Simulation summary

| formula | method | remark | Gibbs free energy change on adsorption (harmonic) at 200 °C and 10 Pa [eV] | Gibbs free energy change on adsorption (harmonic) at 300 °C and 10 Pa [eV] | Gibbs free energy change on adsorption (harmonic) at 400 °C and 10 Pa [eV] |
|---|---|---|---|---|---|
| MoO2I2* on Mo(111) | rev-vdW-DF2 | this method missed its lab check on binding energies; a bond is so stretched that an adsorbate may be little more than its pieces; some starts fell apart, so it may be short-lived | -5.82 | -5.52 | -5.23 |